Simulation summary

Calculations on a LiMoC2(11-20) slab [No. 166] (thickness t = 6.1 Å) with r²SCAN yield a γ_surf of 1.0 J m-2.

Calculations on a thin (110)-oriented layer of CdO (roughly 14 angstroms thick) with HSE06@PBE yield a calculated direct band gap of 1.018 eV.

With r²SCAN, we obtain for a PbSn4SeTe4(110) slab [No. 107] (thickness t = 6.4 Å) an ionization potential of 4.2 eV.

Calculations on a HfTiO4(100) slab [No. 4] (thickness t = 4.9 Å) with AM05 (remark: doubtful: it includes the strain energy of another functional's geometry) yield a γ_surf of 1.2 J m-2.

Calculations on a two-dimensional crystal of SnGeSb4Te2Se6 with GGA-PBE (remark: doubtful: it includes the strain energy of another functional's geometry) yield an enthalpy of mixing from the two-dimensional end members SnGeSb4Te8 and SnGeSb4Se8 of the same structure type of 22.25 meV/atom.

With MACE-MPA-0+D3(BJ) (machine-learned potential), we obtain for a two-dimensional crystal of Al4InGaSe6 (remark: doubtful: the cell and its end members may not have kept one structure) an enthalpy of mixing from the two-dimensional end members In5GaSe6 and Al5GaSe6 of the same structure type of 4.630 meV/atom.

Calculations on N-site O (O_N) (next to 3 Ge and 1 Sn) in SnGe2N4 [No. 74] (1 out of 16) with PBE+D3 (remark: doubtful) yield a substitution energy E_sub of -2.0 eV.

With GGA-PBEsol, we obtain for Li2VO2 [No. 12] a maximum atom-resolved spin moment of 2.271 μB.